A neutral Zn vacancy in Ag2ZnAsS4 [I-4] (32-atom cell, from the pure elements) was studied in hybrid DFT (HSE06) (remark: doubtful: it includes the strain energy of another functional's geometry), where its energy of formation equals 0.82 eV.
Within DFT (r2SCAN), a neutral V_Zn center in LiNbO3-type PbZnO₃ (40-atom cell, μ_i = μ_i(pure element)) is found to have an energy of formation of 6.10 eV.
Within DFT (PBEsol), a neutral V_H center in BiInRbH [R3m] (32-atom cell, μ_i = μ_i(pure element)) is found to have an energy of formation of 0.49 eV.
Within hybrid DFT (HSE06), a neutral V_Ba center in PdBaSb₂ [P2₁/m] (32-atom cell, μ_i = μ_i(pure element)) (remark: doubtful: it includes the strain energy of another functional's geometry) is found to have an energy of formation of 3.96 eV.